* NbMoS4, sheet: PBEsol E<sub>form</sub> -1.04 eV/atom
* cubic ZrTiCo<sub>2</sub> in Fm-3m, under biaxial strain of -0.8% in the (111) plane: r2SCAN average DOS within approximately ±0.2 eV of the Fermi level 0.593 states/eV per atom, average v<sub>F</sub> 3.544 10⁵ m/s, spin polarization near the Fermi level 55.52 %, maximum site-projected spin moment 1.427 Bohr magnetons, energy difference ΔE with respect to the unstrained lattice 1.614 meV per atom, avg. in-plane stress (+ = tension) -1.900 GPa
* hexagonal HgTe in P6<sub>3</sub>/mmc, 2 GPa: PBEsol density ρ 8.523 g/cm³, ΔV/V -4.891 %; vs expt.: HgTe (F-43m) at ambient pressure: density 8.17 g/cm³
* Hg2Cd5S7 in I-4m2: Stillinger-Weber (force field) lowest optical phonon frequency at Γ (imaginary shown as negative) 42.08 cm-1
* cubic Co<sub>8</sub>Mn<sub>3</sub>FeGa<sub>4</sub> in Pm-3m: PBEsol volume 11.2 Å³/atom
* monoclinic CdAl<sub>4</sub>SbAs<sub>3</sub>Se in Pm, under biaxial strain of +2.25% in the (100) plane: PBE0-1/3 theoretical smallest valence-to-conduction band gap at the same k-point 2.588 eV
* cubic CuGaC<sub>4</sub>N<sub>4</sub> in P-43m: v2-sregTM (remark: doubtful) hole effective mass (harmonic mean over directions) 5.793 m_0
* hexagonal Hf<sub>2</sub>RuAl<sub>3</sub> in P6<sub>3</sub>/mmc: PBEsol bulk modulus B 153 GPa
* tetragonal VFe<sub>8</sub> in I4/mmm: TM (remark: doubtful) average DOS within approximately ±0.2 eV of the Fermi level 0.627 states/eV per atom, spin polarization near the Fermi level 23.28 %, maximum site-projected spin moment 2.170 Bohr magnetons
* monoclinic W<sub>2</sub>Ta<sub>2</sub>C<sub>3</sub> in C2/m: HSE06 (remark: without LO-TO splitting) highest optical phonon frequency at Γ 747 cm-1
* triclinic Ni<sub>4</sub>Al<sub>5</sub> in P-1: MACE-MPA-0 (machine-learned potential) lowest optical phonon frequency at Γ (imaginary shown as negative) 110.9 cm-1
* Sc3CoIn3Ge2 in P-62m: PET-OMat-S (machine-learned potential) bulk modulus B 84 GPa
* trigonal Rb<sub>2</sub>Sn<sub>2</sub>AsBi in P3m1: r2SCAN density ρ 5.113 g/cm³, mean distance to the closest neighbouring atom 3.120 Å, lattice constant a 4.387 Å, length of lattice vector c 13.49 Å, average nearest-neighbor distance at the 3-coordinate As site 2.815 Å
* cubic Ga<sub>4</sub>As<sub>3</sub>Bi in P-43m, +4.5% [001]/[110] shear strain: r2SCAN (remark: doubtful: the k-mesh, or the interpolation on it, may be too coarse) energy difference ΔE with respect to the unstrained lattice 6.974 meV per atom, shear stress component 2.091 GPa
* GeIBr2 in C2/m, at 2 GPa: r²SCAN+D3(BJ) hole effective mass (harmonic mean over directions) 1.785 m_0
* tetragonal Ta<sub>2</sub>Mo<sub>3</sub> in I4/mmm: r²SCAN+SOC average DOS within approximately ±0.2 eV of the Fermi level 0.513 states/eV per atom